Crystal	System	Theory	Remark	Result
Ru(cyclo[C(CHCH3)CHCHCHCH]) on the Ru(10-11) surface	-	optB88-vdW//rev-vdW-DF2	the same calculation in rev-vdW-DF2 missed its lab check	formation energy (against Ru(s), CH4(g) and H2(g)) 5.44 eV
amorphous SiBCN with 8% H (modelled as Si28B24N54C8H10)	reaction Si-N + H2 → Si-H + H-N of one molecule with one Si-N bond, at one 1.97 Å bond picked for a low transition state, with the attacked Si bonded to 4 N, and the leaving N to 1 B and 3 Si at angles of 82°, 106° and 126° to the bond	PBE0-D3(BJ) on r²SCAN+rVV10 geometries	barely checked against measurements; the glass is a bond-switching model; this glass's gap and easiest reactions may be those of defects; probably about 0.2 eV too low, to judge by coupled cluster on molecules	transition-state energy (relative to the free gas and the empty glass) 0.71 eV; activation barrier (from the molecule's lowest state beside the bond) 0.85 eV
gas-phase PdOCl fragmenting into PdCl and atomic oxygen	-	r²SCAN-D4//ωB97X-D3(BJ)	not checked against measurements	bond dissociation energy at 0 K 3.25 eV
the gas-phase abstraction TaF5 + CH3 → TaF4 + CH3F	-	PBE0-D3(BJ)//ωB97X-D3(BJ)	the same calculation in ωB97M-V missed its lab check on transition metals' reaction enthalpies; strong spin-orbit coupling is left out	reaction enthalpy at 298 K 109.5 kJ/mol